First-principles data

crystal & system & method & remark & result \\
\hline
Si(110), with one H on each top Si atom & etch step (*Si)SiF3 + HF(g) + NH3(g) → *SiH + NH3(g) + SiF4(g) (HF breaking the last Si-Si back bond, with NH3 as the proton's relay; once the site has reacted with 2 HF), 1.25 nm² cell & RPBE//r2SCAN+rVV10 & r2SCAN+rVV10 missed its lab check on barriers & activation barrier (from an intermediate) 0.09 eV; transition-state energy (relative to the separated reactants) 0.25 eV; overall barrier (largest rise from any state to a later one, desorption included) 0.75 eV \\
amorphous SiO$_2$ with 4.1 OH/nm² & reaction O-SiH(NMe2)2* → O-SiH2(NMe2)* + MeN=CH2 (β-hydride elimination; following O-H* + SiH(NMe2)3 → O-SiH(NMe2)2* + HNMe2; the grafted Si is bonded to one O of the surface), 1.45 nm² supercell & ωB97M-V//r2SCAN+rVV10 with a CCSD(T) cluster correction & not checked against measurements; one patch of a glass that a learned potential made & activation barrier 3.30 eV; reverse barrier (from the adsorbed products) 1.81 eV \\